First-principles data

PBEsol ΔSCF on r2SCAN geometries predicts that a Hf atom (bonded to 5 O at 1.96 to 2.29 Å, 1 H at 2.07 Å and 1 N at 2.29 Å; bonded to the added H; 2.5 Å into the monoclinic HfO2(010) from the electrode's outer plane) at interstitial H (1.7 Å into the monoclinic HfO2(010) from the electrode's outer plane) in a stack of TiN(001)/m-HfO2(010)/TiN(001) stack (remark: atoms' shifts narrowly missed their lab check; one small model of the interface; the stack has a lower, rebuilt form; includes a wider rearrangement of the stack; atoms move off their sites; a final state screened by an electron from the metal, up to 1 eV under the poorly screened one; the oxide's binding energies are probably too high) has a difference of the Hf 4f binding energy from that of gaseous HfF4 (the solid's counted from the Fermi level, and the gas's from the vacuum level) of -8.43 eV.
r2SCAN ΔSCF predicts that a Hf atom (bonded to 4 O at 2.08 to 2.24 Å and 1 W at 2.80 Å; 2.5 Å into the orthorhombic Hf0.5Zr0.5O2 from the electrode's outer plane that the polarization points towards) in a stack of orthorhombic Hf0.5Zr0.5O2 capacitor with W(001) electrodes (remark: atoms' shifts narrowly missed their lab check; one small model of the interface; a final state screened by an electron from the metal, up to 1 eV under the poorly screened one; the oxide's binding energies are probably too high) has a difference of the Hf 4f binding energy from that of gaseous HfF4 (the solid's counted from the Fermi level, and the gas's from the vacuum level) of -9.47 eV.
r2SCAN ΔSCF predicts that a Hf atom (bonded to 5 O at 2.05 to 2.20 Å and 1 W at 2.83 Å; 2.6 Å into the amorphous HfO2 from the electrode's outer plane) in a stack of pair of W(110) electrodes separated by amorphous HfO2 (remark: atoms' shifts narrowly missed their lab check; one small model of the interface; the stack has a lower, rebuilt form; a final state screened by an electron from the metal, up to 1 eV under the poorly screened one; the oxide's binding energies are probably too high) has a difference of the Hf 4f binding energy from that of gaseous HfF4 (the solid's counted from the Fermi level, and the gas's from the vacuum level) of -9.48 eV.
r2SCAN ΔSCF predicts that a Hf atom (bonded to 6 O at 2.05 to 2.44 Å and 2 Pt at 2.99 to 3.43 Å; 3.0 Å into the amorphous HfO2 from the electrode's outer plane) in a stack of pair of Pt(111) electrodes separated by amorphous HfO2 (remark: atoms' shifts narrowly missed their lab check; one small model of the interface; the stack has a lower, rebuilt form; the oxide's binding energies are probably too high) has a difference of the Hf 4f binding energy from that of gaseous HfF4 (the solid's counted from the Fermi level, and the gas's from the vacuum level) of -9.32 eV.
PBEsol ΔSCF on r2SCAN geometries gives a Hf atom (bonded to 5 O at 2.05 to 2.15 Å; 2.2 Å from the defect's centre; 2.8 Å into the amorphous HfO2 from the electrode's outer plane) at an O vacancy (1.8 Å into the amorphous HfO2 from the electrode's outer plane) in a stack of Ti3AlC(001)–amorphous HfO2–Ti3AlC(001) junction (remark: atoms' shifts narrowly missed their lab check; one small model of the interface; the stack's own moments are left out; a final state screened by an electron from the metal, up to 1 eV under the poorly screened one; the oxide's binding energies are probably too high) a difference of the Hf 4f binding energy from that of gaseous HfF4 (the solid's counted from the Fermi level, and the gas's from the vacuum level) of -8.53 eV.
PBEsol ΔSCF on r2SCAN geometries predicts that a Hf atom (bonded to 1 H at 1.95 Å and 5 O at 2.04 to 2.17 Å; bonded to the added H; 3.0 Å into the orthorhombic Hf0.5Zr0.5O2 from the electrode's outer plane that the polarization points towards) at interstitial H (2.5 Å into the orthorhombic Hf0.5Zr0.5O2 from the electrode's outer plane that the polarization points towards) in a stack of orthorhombic Hf0.5Zr0.5O2 slab between the (111) surfaces of two TiN electrodes, with a further 5.6 O atoms per square nanometre (remark: atoms' shifts narrowly missed their lab check; one small model of the interface; the oxide has a head-to-head domain wall; a final state screened by an electron from the metal, up to 1 eV under the poorly screened one; the oxide's binding energies are probably too high) has a difference of the Hf 4f binding energy from that of gaseous HfF4 (the solid's counted from the Fermi level, and the gas's from the vacuum level) of -8.56 eV.
PBEsol ΔSCF on r2SCAN geometries gives a Hf atom (bonded to 5 O at 2.02 to 2.11 Å and 1 Ru at 2.82 Å; 2.7 Å into the amorphous HfO2 from the electrode's outer plane) in a stack of pair of Ru(0001) electrodes separated by amorphous HfO2 (remark: atoms' shifts narrowly missed their lab check; one small model of the interface; the stack has a lower, rebuilt form; the oxide's binding energies are probably too high) a difference of the Hf 4f binding energy from that of gaseous HfF4 (the solid's counted from the Fermi level, and the gas's from the vacuum level) of -9.35 eV.
r2SCAN ΔSCF predicts that a Hf atom (bonded to 4 O at 2.02 to 2.12 Å and 2 Mo at 2.96 to 3.32 Å; 2.6 Å into the monoclinic HfO2(010) from the electrode's outer plane) in a stack of monoclinic HfO2(010) between Mo(110) electrodes (remark: atoms' shifts narrowly missed their lab check; one small model of the interface; a final state screened by an electron from the metal, up to 1 eV under the poorly screened one; the oxide's binding energies are probably too high) has a difference of the Hf 4f binding energy from that of gaseous HfF4 (the solid's counted from the Fermi level, and the gas's from the vacuum level) of -9.49 eV.
PBEsol ΔSCF on HSE06 geometries predicts that the mean line of the regular Hf atoms inside the amorphous HfO2 in a stack of amorphous SiO2 with an amorphous HfO2 overlayer (model #2) (remark: one small model of the interface) has a difference of the Hf 4f binding energy from that of gaseous HfF4 (the solid's counted from the valence band maximum of amorphous HfO2, and the gas's from the vacuum level) of -10.49 eV.
LAK ΔSCF on r2SCAN geometries gives a Hf atom (bonded to 6 O at 2.01 to 2.30 Å; 3.1 Å into the monoclinic HfO2(001) from the electrode's outer plane) in a stack of m-HfO2(001) between two TaN(001) contacts (remark: atoms' shifts narrowly missed their lab check; one small model of the interface; the stack has a lower, rebuilt form; a final state screened by an electron from the metal, up to 1 eV under the poorly screened one; the oxide's binding energies are probably too high) a difference of the Hf 4f binding energy from that of gaseous HfF4 (the solid's counted from the Fermi level, and the gas's from the vacuum level) of -8.23 eV.
LAK ΔSCF on r2SCAN geometries predicts that a Hf atom (bonded to 7 O at 2.04 to 2.57 Å; 2.9 Å into the amorphous HfO2 from the electrode's outer plane) in a stack of TiN(001)/a-HfO2/a-SiO2/TiN(001) with 1.7 nm⁻² of excess O (remark: atoms' shifts narrowly missed their lab check; one small model of the interface; a final state screened by an electron from the metal, up to 1 eV under the poorly screened one; the oxide's binding energies are probably too high) has a difference of the Hf 4f binding energy from that of gaseous HfF4 (the solid's counted from the Fermi level, and the gas's from the vacuum level) of -7.82 eV.